MoAlN₂ [P3m1]; rev-vdW-DF2; density of states within about 0.2 eV of the Fermi level: 0.747 states/eV per atom; mean Fermi velocity: 2.321 10⁵ m/s
CaMgCu [P31m], Fe-on-Cu substitution (next to 3 Ca and 6 Mg), 1 in 18; MACE-MPA-0 (machine-learned potential); substitution energy: 1.44 eV
black P, N substitutional, 1 in 24; HSE06+D3(BJ) (remark: doubtful: it includes the strain energy of another functional's geometry); substitution energy: 0.76 eV
ScNi [Pm3̄m]; GGA-PBEsol; density of states within about 0.2 eV of the Fermi level: 0.657 states/eV per atom; mean Fermi velocity: 5.994 10⁵ m/s
Ti₂WNi [Fm3̄m], Hf-on-Ti substitution, 1 in 16; HSE; density of states within about 0.4 eV of the Fermi level: 0.410 states/eV per atom
MgAgBi [P4/nmm], (0 0 1) surface, 13.7 Å film; r²SCAN; surface energy: 0.30 J/m2
CaNiCu₄ [P6̄m2], Mg-on-Ca substitution, 16.7% Mg; BLYP (remark: doubtful: the k-mesh, or the interpolation on it, may be too coarse); density of states within about 0.4 eV of the Fermi level: 0.363 states/eV per atom
Pb₄CdSTe₄ [R3̄m], (112̄0) surface, 8.8 Å film; r²SCAN; ionization potential: 4.95 eV
BaMg [P4/mmm], (110) surface, 12.2 Å film; rMS-RPBEl; density of states within about 0.2 eV of the Fermi level: 1.037 states/eV per atom
V₃Ru₂Fe₂ [R3̄m], (0001) surface, 11.8 Å film; r²SCAN (remark: doubtful); surface energy: 2.70 J/m2
YTaIr₂Sb₂ [Pmn2₁], (1 1 0) surface, 12.0 Å film; GGA-PBEsol (remark: doubtful: the gap is so narrow that the bands may be crossed or inverted); calculated band gap: 0.08 eV
LiSc₂NbO₆ [R3]; HISS; calculated widest gap near the Fermi level: 6.345 eV; calculated gap between filled and empty levels: 6.345 eV